Calculated properties

With r²SCAN ΔSCF on r²SCAN+rVV10 geometries, we obtain for a surface Al atom (bonded to 3 N, and to Cl of the adsorbate; 1.8 Å below the adsorbate-free surface's top heavy atom) beside intact adsorbed AlMe2Cl on AlN(0001) slab with three F adatoms per four first-layer Al atoms (surface concentration Γ = 1.00 nm⁻²) (remark: its lab check passed, but had no case like this; the slab has an unscreened polarization field; at best metastable, as a reacted form is lower; a bond of the surface opens) an Al 2p3/2 XPS shift due to final-state effects, measured from the substrate's own peak of 0.11 eV.